amorphous Ga-Zn oxide (Ga:Zn = 1:2), Zn atom (bonded to 4 O; 3.18 Å from the defect) at an O vacancy holding one H (charge -1; as H on metal; the missing O was bonded to 1 Ga and 2 Zn; nearest metals Zn at 1.3 Å, Zn at 2.0 Å, Ga at 2.7 Å, Ga at 3.2 Å and Ga at 3.4 Å)
functional: HSE06 on r2SCAN geometries
remark: such values missed their lab check; a learned potential made the glass; metals trap two of the electrons, and in HSE06 such forms are almost never as stable as charge +1; the sign means little, as η is near 1
⁶⁷Zn NQCC (C_Q): -13.3 MHz

conversion of adsorbed CH3CH(CH3)OH to adsorbed CH3C(CH3)OH plus adsorbed hydrogen on Ru(0001) covered beforehand by 1.3 COD per nm², 1.59 nm² cell, cod: 1,5-cyclooctadiene
functional: harmonic transition-state theory on optB88-vdW//rev-vdW-DF2
remark: the same calculation in rev-vdW-DF2 missed its lab check on clean surfaces' barriers; any barrier to entering the layer is left out; may be too fast, as any rise to the separated fragments isn't counted
log10 γ (reaction probability per gas-phase collision with the surface, no blocking by the layer, 300 °C): -4.4